r²SCAN gives a N interstitial (N_{i}) in WSi2 [#139] (most favorable position, N surrounded by 2 Si and 2 W atoms) a shortest N-Si distance of 1.76 Å, a shortest N-W distance of 2.05 Å and a distance of N from the nearest ideal Si site of 1.66 Å.